Simulation summary

HSE06 run on HfZrO₄ (Pc, no. 7), vacant oxygen site neighboring an aluminum-on-zirconium substitution, polar orthorhombic phase, Hf and Zr in alternate (001) planes, charge +2, spin 1/2, on the O site with 2 Hf and 2 Zr at a mean 2.19 Å, about C1 symmetry, nucleus: O with 1 Al at 1.95 Å, 1 Hf at 2.34 Å and 1 Zr at 2.51 Å, with the most spin finished: smallest-magnitude principal value of the ¹⁷O hyperfine tensor = 70.2 MHz, intermediate-magnitude principal value of the ¹⁷O hyperfine tensor = 70.9 MHz, ¹⁷O HFC principal value A_ii (greatest in magnitude) = -288 MHz, core-polarization contribution to the ¹⁷O isotropic hyperfine coupling constant = 103 MHz
HSE06 run on α-Al₂O₃, magnesium-on-aluminum substitution, charge 0, spin 1/2, about C1 symmetry, nucleus: O with 3 Al at 1.87 to 2.05 Å and 1 Mg at 2.34 Å, with the most spin finished: smallest-magnitude principal value of the ¹⁷O hyperfine tensor = 59.4 MHz, intermediate-magnitude principal value of the ¹⁷O hyperfine tensor = 59.7 MHz, ¹⁷O HFC principal value A_ii (greatest in magnitude) = -268 MHz, core-polarization contribution to the ¹⁷O isotropic hyperfine coupling constant = 91.7 MHz
HSE06 run on rutile TiO₂ (P4₂/mnm, no. 136), copper-on-titanium substitution, charge +2, spin 5/2, about C1 symmetry, nucleus: O with 2 Ti at 1.90 Å and 1 Cu at 1.95 Å, 1.95 Å from the atom with the most spin (remark: a lower, rearranged state exists) finished: smallest-magnitude principal value of the ¹⁷O hyperfine tensor = -5.75 MHz, intermediate-magnitude principal value of the ¹⁷O hyperfine tensor = -6.21 MHz, ¹⁷O HFC principal value A_ii (greatest in magnitude) = -20.5 MHz, core-polarization contribution to the ¹⁷O isotropic hyperfine coupling constant = 4.11 MHz
HSE06 run on B4 ZnO, vacant oxygen site neighboring a nitrogen-on-oxygen substitution, charge 0, spin 1/2, about Cs symmetry, nucleus: O with 4 Zn at 1.94 to 1.99 Å, 1.94 Å from the atom with the most spin, mean of 2 alike, the lower in isotropic coupling's size of 2 such (remark: this charge is never the stable one) finished: smallest-magnitude principal value of the ¹⁷O hyperfine tensor = -11.7 MHz, intermediate-magnitude principal value of the ¹⁷O hyperfine tensor = -11.8 MHz, ¹⁷O HFC principal value A_ii (greatest in magnitude) = -21.7 MHz, core-polarization contribution to the ¹⁷O isotropic hyperfine coupling constant = 2.48 MHz
HSE06 run on alpha-quartz SiO₂, tin-on-silicon substitution neighboring a fluorine-on-oxygen substitution, charge 0, spin 1/2, about C1 symmetry, nucleus: O with 2 Si at 1.62 to 1.63 Å, 3.15 Å from the atom with the most spin finished: smallest-magnitude principal value of the ¹⁷O hyperfine tensor = -15.8 MHz, intermediate-magnitude principal value of the ¹⁷O hyperfine tensor = -15.9 MHz, ¹⁷O HFC principal value A_ii (greatest in magnitude) = -25.8 MHz, core-polarization contribution to the ¹⁷O isotropic hyperfine coupling constant = 2.21 MHz
HSE06 run on MgO (Fm-3m), N on O's site, charge 0, spin 1/2, about D3d symmetry, nucleus: O with 6 Mg at 2.08 to 2.11 Å, 3.01 Å from the atom with the most spin, mean of 6 alike finished: smallest-magnitude principal value of the ¹⁷O hyperfine tensor = 1.40 MHz, intermediate-magnitude principal value of the ¹⁷O hyperfine tensor = 1.74 MHz, ¹⁷O HFC principal value A_ii (greatest in magnitude) = 1.81 MHz, core-polarization contribution to the ¹⁷O isotropic hyperfine coupling constant = -0.16 MHz
HSE06 run on InGaZnO4 (P2/m), Sn on In's site next to a vacancy of Ga, Ga and Zn ordered in rows, charge -1, spin 1/2, on the In site with 6 O at a mean 2.19 Å, about C1 symmetry, nucleus: O with 2 Zn at 1.97 to 1.98 Å and 1 Ga at 2.14 Å, with the most spin finished: smallest-magnitude principal value of the ¹⁷O hyperfine tensor = 78.1 MHz, intermediate-magnitude principal value of the ¹⁷O hyperfine tensor = 78.7 MHz, ¹⁷O HFC principal value A_ii (greatest in magnitude) = -308 MHz, core-polarization contribution to the ¹⁷O isotropic hyperfine coupling constant = 110 MHz
HSE06 run on tetragonal GeO₂, hydrogen interstitial neighboring a nitrogen-on-oxygen substitution, charge +1, spin 1/2, about Cs symmetry, nucleus: O with 3 Ge at 1.89 to 1.91 Å, 2.66 Å from the atom with the most spin, mean of 2 alike finished: smallest-magnitude principal value of the ¹⁷O hyperfine tensor = -2.71 MHz, intermediate-magnitude principal value of the ¹⁷O hyperfine tensor = -3.03 MHz, ¹⁷O HFC principal value A_ii (greatest in magnitude) = -14.2 MHz, core-polarization contribution to the ¹⁷O isotropic hyperfine coupling constant = 2.63 MHz
HSE06 run on monoclinic HfO₂, indium-on-hafnium substitution, charge +1, spin 1, about C1 symmetry, nucleus: O with 3 Hf at 2.04 to 2.16 Å, 2.65 Å from the atom with the most spin (remark: a lower, rearranged state exists) finished: smallest-magnitude principal value of the ¹⁷O hyperfine tensor = 0.24 MHz, intermediate-magnitude principal value of the ¹⁷O hyperfine tensor = 0.51 MHz, ¹⁷O HFC principal value A_ii (greatest in magnitude) = -21.6 MHz, core-polarization contribution to the ¹⁷O isotropic hyperfine coupling constant = 6.17 MHz
HSE06 run on tetragonal SrTiO₃ (I4/mcm, no. 140), titanium–oxygen divacancy, charge -1, spin 1/2, on the O site with 4 Sr and 2 Ti at a mean 2.49 Å, about C1 symmetry, nucleus: O with 2 Ti at 1.89 to 2.05 Å and 2 Sr at 2.73 Å, 5.04 Å from the atom with the most spin (remark: this charge is never the stable one; some of the distortion may be the host's own) finished: smallest-magnitude principal value of the ¹⁷O hyperfine tensor = -0.30 MHz, intermediate-magnitude principal value of the ¹⁷O hyperfine tensor = -0.32 MHz, ¹⁷O HFC principal value A_ii (greatest in magnitude) = -9.28 MHz, core-polarization contribution to the ¹⁷O isotropic hyperfine coupling constant = 2.55 MHz
HSE06 run on monoclinic ZrO₂ (P2₁/c, no. 14), antimony-on-zirconium substitution, charge 0, spin 1/2, about C1 symmetry, nucleus: O with 3 Zr at 2.15 to 2.23 Å and 1 Sb at 2.30 Å, 2.3 Å from the atom with the most spin (remark: this charge is never the stable one) finished: smallest-magnitude principal value of the ¹⁷O hyperfine tensor = -74.6 MHz, intermediate-magnitude principal value of the ¹⁷O hyperfine tensor = -74.9 MHz, ¹⁷O HFC principal value A_ii (greatest in magnitude) = -133 MHz, core-polarization contribution to the ¹⁷O isotropic hyperfine coupling constant = 15.4 MHz
HSE06 run on sinoite (Si₂N₂O), oxygen divacancy, charge -1, spin 1/2, about Cs symmetry, nucleus: O with 2 Si at 1.63 Å, 3.62 Å from the atom with the most spin finished: smallest-magnitude principal value of the ¹⁷O hyperfine tensor = -1.68 MHz, intermediate-magnitude principal value of the ¹⁷O hyperfine tensor = -1.75 MHz, ¹⁷O HFC principal value A_ii (greatest in magnitude) = -3.25 MHz, core-polarization contribution to the ¹⁷O isotropic hyperfine coupling constant = 0.31 MHz